DFT results

Ge substituting for Cu at the (211) twin boundary in θ-CuAl2, substitutional at the most open Cu site, one solute per 0.74 nm²
functional: DFT (r2SCAN)
remark: not checked against measurements
E_seg vs. substitutional solute in bulk CuAl2 (E_seg < 0: segregation favored): 0.09 eV

bilayer of GaSe-type GaInTe2 (Te-Ga-In-Te from the bottom) on GaSe-type GaInTe2 (Te-In-Ga-Te from the bottom) in AbbA BccB stacking, stacking listed bottom to top, anions in uppercase
functional: DFT (LDA)
remark: not checked against measurements
spacing of the atomic planes bounding the van der Waals gap: 3.188 Å
potential step (top vacuum minus bottom vacuum): -71.7 mV
interlayer shear mode (SM) frequency for rigid layers: 14.5 cm-1
rigid-layer compressional mode frequency: 22.0 cm-1
interlayer electrostatic potential difference (top minus bottom, averaged over each layer's atoms): -74.9 mV

V_C near the nitrided SiO2/4H-SiC interface on the polar faces, 5.8 Å into the 4H-SiC from interface 2, the C face, (000-1), of 4H-SiC against nitrided SiO2, at a site bonded to 4 Si
functional: hybrid DFT (HSE06)
remark: one site in one model; shallow levels aren't counted
stable charge state at the VBM of 4H-SiC: 2 e
defect charge state with the Fermi level at the conduction band edge of 4H-SiC: -2 e

m-HfO2, complex formed by substitutional Sc on the Hf site and Cu in an interstitial position (Sc_Hf–Cu_i), charge +1, spin 1/2, about C1 symmetry, nucleus: Hf with 7 O at 2.05 to 2.22 Å and 1 Cu at 2.59 Å, 2.59 Å from the atom with the most spin
functional: PBEsol on HSE06 geometries
integrated spin magnetization in the atom's Voronoi volume: -0.004 electrons

cubic W in Pm-3n, vacancy-mediated Zn diffusion, on the W sublattice, in a pair with one W vacancy
functional: DFT (r2SCAN)
zinc Bader net charge in the minimum-energy state: -0.30 e
magnetic moment of Zn in the lowest-energy state: 0 μ_B
defect relaxation volume in the ground state: -9.4 Å^3
nearest zinc-tungsten separation in the lowest-energy state: 2.75 Å

P42/nmc tetragonal ZrO2, Nd on 6.25% of cation sites, compensating O vacancies on 1.56% of O sites, lattice-matched to the polar phase's (001) plane under 0% biaxial strain, own minimum-energy orientation, cation disorder from a single Zr30Nd2O63 SQS
functional: r2SCAN+rVV10
V per cation: 34.42 Å^3
σ_in-plane, mean (+ tensile, − compressive): 1.4 GPa

HfZrO4 in Pc, oxygen–zirconium divacancy (Va_O–Va_Zr), O position, neighbour shell 1 Hf + 2 Zr averaging 2.11 Å, spin moment 1 μB at q = -1, 0 μB at q = -2
functional: HISS
remark: one charge is never the lowest (negative U)
mass-weighted lattice relaxation ΔQ between the -1 and -2 charge states: 3.50 amu^½ Å
maximum ionic displacement between the -1 and -2 charge states: 0.24 Å

As vacancy near the pseudomorphic In0.5Ga0.5P/GaAs(001) interface, d = 2.1 Å from interface 1 into GaAs, NN: 4 Ga
functional: hybrid DFT (HSE06)
remark: one site in one model; a metastable level; this method missed its lab check; includes rebonding
defect transition level above the valence band of GaAs for charge 0 → -1, without lattice relaxation after the transition: 1.23 eV
E_relax after vertical transition (0 → -1): 0.53 eV
defect transition level above the valence band of GaAs for charge -1 → 0, without lattice relaxation after the transition: 0.11 eV
E_relax after vertical transition (-1 → 0): 0.58 eV
1D configuration coordinate offset ΔQ, charge states 0/-1: 10.9 amu^½ Å

orthorhombic IrSi in Pnma, substitutional Hf on the Ir site (Hf_Ir), element-rich limits at μ_i = μ_i(pure element) or where a vacancy formation energy reaches zero, other compounds neglected
functional: DFT (r2SCAN)
remark: not checked against measurements
solution energy of Hf under Ir-rich conditions, relative to bulk Hf: 0.39 eV
solution energy of Hf under Si-rich conditions, relative to bulk Hf: -1.08 eV

organosilicate glass (SiCOH) with CH2 as a quarter of its bridges (modelled as Si32C16O48H32), reaction Si-C + H2S → Si-SH + H-C of one molecule with one Si-C bond, at one 1.86 Å bond picked as typical, with the attacked Si bonded to 2 O and 2 C, and the leaving C to 2 H and 2 Si at angles of 107°, 110° and 115° to the bond, with the molecule beside it, before it reacts
functional: r2SCAN+rVV10
remark: the glass is a bond-switching model
Bader atomic charge Q of the attacked silicon centre: 3.04 e
AIM charge on the departing carbon atom: -1.43 e
Bader charge on the S atom of the molecule: 0.03 e
transferred-H Bader charge: -0.01 e

O-vacancy defect in a-In-Ga-Sn-O of metal composition In:Ga:Sn = 1:1:1 (atomic), averaged over sites
functional: DD-PBE0 + transition-state theory with r2SCAN prefactors
remark: a learned potential made the glass; not checked against measurements; only 6 of 12 sites gave a value; in r2SCAN it would probably ionise first at most sites; a larger cell would probably lower r2SCAN's barrier at most sites
log10 rate constant (s⁻¹) at 100 °C for the lowest-barrier vacancy migration step, q = 0: -7.2
log10 rate constant (s⁻¹) at 250 °C for the lowest-barrier vacancy migration step, q = 0: -1.0
log10 rate constant (s⁻¹) at 400 °C for the lowest-barrier vacancy migration step, q = 0: 2.4

initially bare Al(100), after adsorbing 3.1 I per nm², reaction 1/2 I2(g) → I(surface), 1.27 nm² cell
functional: RPBE//r2SCAN+rVV10
remark: r2SCAN+rVV10 missed its lab check; a rebuilt layer, which a real surface needn't reach
mean differential reaction energy over the range from zero to this coverage: -1.13 eV
average reaction energy from 0.8 per nm² to this coverage: -1.18 eV

non-crystalline In-Zn oxide of metal composition In:Zn = 5:1, O atom (bonded to 3 In at 2.05 to 2.13 Å), pristine, quenched model 3
functional: DFT (r2SCAN)
remark: such values missed their lab check; a learned potential made the glass
¹⁷O quadrupolar coupling constant C_Q: 3.89 MHz
asymmetry η_Q of the quadrupole coupling tensor: 0.58

Al(C2H5)3* on Al/Ni-terminated NiAl(110) bearing 3.0 pre-adsorbed N,N′-dimethylacetamidinate (Me-amd) ligands per nm², 1.64 nm² cell, Me-amd: N,N'-dimethylacetamidinate
functional: r2SCAN+rVV10//rev-vdW-DF2
remark: the same calculation in rev-vdW-DF2 missed its lab check on clean surfaces
adsorption energy E_ads (negative = bound): -0.61 eV

amorphous Ga-Zn oxide (Ga:Zn = 2:1), O atom (bonded to 2 Ga and 1 Zn at 1.83 to 2.14 Å), defect-free, quenched sample 6
functional: HSE06 on r2SCAN geometries
remark: such values missed their lab check; a learned potential made the glass; the sign means little, as η is near 1
¹⁷O quadrupolar coupling constant C_Q: 3.75 MHz

a-InGaZnO (In:Ga:Zn = 2:1:2), O atom (bonded to 1 In, 2 Ga and 1 Zn at 1.88 to 2.29 Å), pristine, quenched model 5
functional: HSE06 on r2SCAN geometries
remark: such values missed their lab check; a learned potential made the glass
¹⁷O quadrupolar coupling constant C_Q: 1.36 MHz